First-principles data

crystal & space group & system & functional & HSE06 starting-point band gap for G0W0 [eV] \\
\hline
α-chromium sesquioxide & - & - & DFT (HSE06) & 4.55 \\
MgCoFe4O8 & C2/m & - & DFT (HSE06) & 2.29 \\
CrSbO$_{4}$ (chromium antimonate) & I4$_{1}$md & start: HSE06 & DFT (HSE06) & 2.78 \\
LaYMn2O6 & R3 & start: HSE06 & DFT (HSE06) & 0.64 \\
FeO (iron monoxide) & Immm & start: HSE06 & DFT (HSE06) & 2.02 \\
FeV(BO$_{3}$)$_{2}$ & R$\bar{3}$ & start: HSE06 & DFT (HSE06) & 2.32 \\
FeAuF$_{6}$ & R$\bar{3}$ & start: HSE06 & DFT (HSE06) & 2.68 \\
Cd2Ni3O5 & R-3m & start: HSE06 & DFT (HSE06) & 1.81 \\
RbLiMnO$_{2}$ & P$\bar{4}$m2 & start: HSE06 & DFT (HSE06) & 1.44 \\
AgNiF$_{3}$ & Cmcm & - & DFT (HSE06) & 3.71 \\
Ag$_{3}$Ni$_{2}$F$_{7}$ & Cm & start: HSE06 & DFT (HSE06) & 3.08 \\
FePO4 & I-4 & start: HSE06 & DFT (HSE06) & 4.45 \\
LiNiFe$_{2}$O$_{4}$ & P1 & start: HSE06 & DFT (HSE06) & 1.04 \\
CoCrF$_{6}$ & P$\bar{1}$ & start: HSE06 & DFT (HSE06) & 2.56 \\
CdNiO$_{2}$ & R$\bar{3}$m & start: HSE06 & DFT (HSE06) & 1.93 \\
Ni(ClO$_{4}$)$_{2}$ (nickel(II) perchlorate) & R$\bar{3}$ & - & DFT (HSE06) & 5.51 \\